Formula & Symmetry & Case & Theory & Remark & Result \\
\hline
tetragonal Ba$_{2}$CaReO$_{6}$ & I4/m, tetragonal & Ta at the Re position (TaRe), sublattice concentration 1/4 & rMS-RPBEl & - & density of electronic states g(E) within roughly 0.4 eV on either side of the Fermi level 0.362 states/eV per atom \\
orthorhombic SrAg$_{2}$GeS$_{4}$ & I222, orthorhombic & - & mBEEF & doubtful: it includes the strain energy of another functional's geometry & heat of formation -0.85 eV atom⁻¹ \\
monoclinic Ta$_{2}$WMo$_{8}$ & C2/m, monoclinic & (100) surface plane, 15.5 Å thin film & PET-OMat-S (machine-learned potential) & - & surface energy 3.10 J m⁻² \\
monoclinic K$_{2}$PbSSe & P2$_{1}$/m, monoclinic & (010) surface plane, 6.5 Å thin film & PBEsol & - & calculated bandgap energy 2.10 eV \\